DFT results

Formula & Method & Remark & Result \\
\hline
monoclinic Nb$_2$Se(100)/cubic SiC$_2$N$_4$(110) interface & r2SCAN+rVV10 & this method failed a lab check: work of separation & ideal work of separation 0.87 J/m² \\
Pm-3m YB6(111) on Fd-3m ZnGa2O4(111) & r2SCAN+rVV10 with HSE06 band edges & this method failed a lab check: a barrier's change between two metals on one substrate & Φ$_{Bn}$ -0.53 eV; Φ$_{Bp}$ 4.95 eV \\
IrSn on top of boron arsenide (110) & r2SCAN with HSE06 band edges & this method failed its lab check & Φ$_{Bn}$ 1.53 eV; Φ$_{Bp}$ 0.23 eV \\
crystalline HfTa in contact with a-HfO$_2$, interfacial oxygen 2 nm⁻² & r2SCAN with HSE06 band edges & a learned potential made the glass; doubtful & Φ$_{Bp}$ 4.302 eV \\
indium monoselenide (0001) [P6$_3$/mmc]/orthorhombic ruthenium diarsenide (010) interface & r2SCAN+rVV10 & - & ideal work of separation 0.27 J/m²; d$_{min}$ (film–substrate) 3.27 Å; dipole-induced potential shift at the interface -0.05 eV \\
tetragonal hafnium dihydride (112)/cubic RbHgF$_3$(100) interface & r2SCAN+rVV10 & - & d$_{min}$ (film–substrate) 1.95 Å; dipole-induced potential shift at the interface -1.23 eV \\
MoSSe monolayer (Se side down)/antimony(0001) & r2SCAN+rVV10 with HSE06 band edges & this method failed a lab check: a barrier's change between two contacts, against spectra & Φ$_{Bn}$ 0.525 eV; Φ$_{Bp}$ 1.422 eV \\
rhombohedral bismuth selenide (0001) on PuBr3-type dysprosium chloride (001) & r2SCAN+rVV10 with HSE06 band edges & 4f levels left out & barrier height for holes going from the film to the substrate 2.78 eV \\